PET-MAD-S 1.6 (machine-learned potential) run on molybdenum tungsten germanide MoWGe4 in Cmmm, orthorhombic (remark: without LO-TO splitting) finished: highest zone-center phonon frequency = 255 cm⁻¹
GGA-PBEsol run on HfZr2PbO8 in I-42m, at 2.5 GPa (remark: without LO-TO splitting) finished: highest zone-center phonon frequency = 674 cm⁻¹